Simulation summary

r2SCAN run on V_In + H near the interface of a-HfO2 on a-In3GaZn2O8, 3.2 angstroms inside the In3GaZn2O8 (amorphous) from interface 1 (remark: one site in one model; includes a wider rearrangement of the stack; not checked against measurements) finished: H binding energy relative to interstitial H 6.3 Å into a-In3GaZn2O8, positive if bound, EF at the VBM of a-In3GaZn2O8 = 0.37 eV